{"formula": "InGaZnO4", "sg": "P2/m", "case": "Al on Ga's site next to interstitial O, Ga and Zn ordered in rows, charge 0, on the O site with 1 Ga at 1.94 Å and 3 In at 2.21 to 2.23 Å, atom: O with 1 O at 1.45 Å, 1 Al at 1.83 Å and 1 In at 2.19 Å, part of the defect", "xc": "HSE06 ΔSCF on r2SCAN geometries", "remark": "such values missed their lab check", "O 1s BE shift referenced to the mean over O sites in the pristine host [eV]": 1.83}
{"formula": "am-SiO2 with a surface OH concentration of 4.1 per nm²", "case": "O atom (in C4H10AlO; bonded to C and Al; accepting an H bond from O) of reacted AlMe2(OiPr) (split into C4H10AlO (on O) and CH3 (on Si)), 0.69 nm⁻² coverage", "xc": "HSE06 ΔSCF on r2SCAN+rVV10 geometries", "remark": "not checked against measurements; one small patch, and a learned potential made the glass; the surface is metastable, as it has a lower form; other products may be lower", "chemical shift ΔEb of the O 1s photoelectron line, taking O attached to C and Al in gas-phase AlMe₂(OiPr) as zero [eV]": 0.66}